With r²SCAN, we obtain for the P$_{O}$ defect in Fr$_4$OCl$_2$ (I4/mmm, no. 139) (1 in 5) an a of 6.050 Å, a unit-cell parameter c of 18.16 Å, an average distance from the dopant site to its 6 nearest neighbors of 3.369 Å and a relative variation of the volume per atom of 7.971 %.
Calculations on a (11$\bar{2}$0) slab of BaHfAs$_2$ (R$\bar{3}$m, no. 166) (4.0 Å film) with GGA-PBEsol yield an EA of 2.98 eV.
With MACE-MPA-0 (machine-learned potential), we obtain for Sc$_3$CoGa$_3$Sn$_2$ (P$\bar{6}$2m, no. 189) an E$_{form}$ of -0.52 eV per atom.
With MACE-MPA-0 (machine-learned potential), we obtain for Cu$_3$GeO$_4$ (Pmn2$_1$, no. 31) a volume per atom of 12.0 A^3/atom.
Calculations on the neutral In$_{Cu}$ defect in Cu$_2$InO$_4$ (I4$_1$/a, no. 88) (28-atom cell) with r²SCAN yield a density of states N(E) averaged over approximately E$_F$ ± 0.4 eV of 0.211 states/eV per atom, a spin polarization ratio near the Fermi energy of 80.80 %, a total magnetization of the cell of 4 μ_B and a maximum local spin moment of 0.518 μ_B.
Calculations on Ta$_4$Mn$_5$Al (P4/mmm, no. 123) with SOGGA yield a density of states N(E) averaged over approximately E$_F$ ± 0.4 eV of 0.668 states/eV per atom, a spin polarization ratio near the Fermi energy of -39.00 % and a maximum local spin moment of 1.000 μ_B.
With HSE, we obtain for the Ca$_{Mg}$ defect (site 1 of 2) in Mg$_3$HfZr$_{12}$ (P4/mmm, no. 123) (1 in 6) an energy of substitution of 1.91 eV.
With DFT-LDA, we obtain for CaAg2GaS4 (I-42m) a density of states N(E) averaged over approximately E$_F$ ± 0.4 eV of 0.236 states/eV per atom.
With MS-B86bl, we obtain for HfZrTi$_2$Pd$_2$ (I4/mmm, no. 139) a density of states N(E) averaged over approximately E$_F$ ± 0.4 eV of 0.730 states/eV per atom.
Calculations on a (100) slab of AcOBr (P4/nmm, no. 129) (4.3 Å film) with HSE yield a computed E$_g$ (direct) of 5.347 eV.
Calculations on MgCd3S2Te2 (Cm) with r²SCAN yield a Hill-averaged shear modulus G$_H$ of 16.01 GPa, a modulus of elasticity (Hill average) of 43.26 GPa, a Poisson's ratio (Voigt–Reuss–Hill average) of 0.351, a v$_L$ (polycrystal) of 3.799 km/s, a transverse elastic wave velocity in the polycrystal of 1.819 km/s and a Debye temperature from elastic constants of 197.7 K.
Calculations on a neutral Ti vacancy (14-fold site) in Ti3Pt4Si4 (C2/m) (33-atom cell) with r²SCAN yield a mean outward relaxation of the nearest neighbours around the defect of -0.010 Å and a largest displacement of a host atom of 0.093 Å.
With r2SCAN+SOC, we obtain for Ta substituting for Nb (site 3 of 3) in Nb5Ru6Pt (C2/m) (1 in 10) (remark: doubtful: it includes the strain energy of another functional's geometry) an energy of substitution of -0.35 eV.
Calculations on a (100) slab of LaPtBN (P4/nmm, no. 129) (5.7 Å film) with HSE yield a workfunction of 2.89 eV.
With GGA-PBEsol, we obtain for the (100) surface of Ir3Co (Imm2) (6.7 Å film) a workfunction of 4.91 eV.
Calculations on the neutral V$_{Te}$ defect (site 2 of 2) in La$_4$Te$_3$S (R$\bar{3}$m, no. 166) (32-atom cell, from the pure elements) with GGA-PBEsol yield a defect formation enthalpy ΔH$_f$ of 3.89 eV.